BeHgS2 [P-4m2], In substituting for Hg, 1 in 8 by PET-OMat-S (machine-learned potential) → substitution energy -0.50 eV
pilsenite (Bi4Te3) [R-3m], Sr substituting for Bi (6-fold site), 1 in 16 by optB88-vdW → substitution energy -2.75 eV
keithconnite (Pd20Te7), point defect Zn_Pd (site 3 of 4), 1/20 substitution by HSE06 → substitution energy 0.13 eV
trigonal Fe3 La2 [#164], point defect Mo_Fe (6-fold site), 1/18 substitution by PET-OMat-S (machine-learned potential) → substitution energy 0.49 eV
monoclinic Al5 Co2 Rh2 Ru1 [#8], point defect Ge_Al (next to 6 Al, 3 Co, 4 Rh and 1 Ru), 1/15 substitution by PBEsol (remark: doubtful: it relaxed to a cell whose proportions differ from the given one's by over 8%) → substitution energy 0.97 eV
monoclinic ordered In0.25Ga0.75As [#6], point defect Al_Ga (site 1 of 3), 1/12 substitution by PBEsol+D3(BJ) (remark: doubtful: it includes the strain energy of another functional's geometry) → substitution energy -0.22 eV
VIr3 [Pm-3m], As substituting for Ir, 1 in 24 by SG4 (remark: doubtful: it includes the strain energy of another functional's geometry) → substitution energy 1.34 eV
monoclinic Pd4 Pt6 Si5 [#5], point defect Ir_Pt (site 5 of 6), 1/12 substitution by BEEF-vdW (remark: doubtful: it includes the strain energy of another functional's geometry) → substitution energy -0.06 eV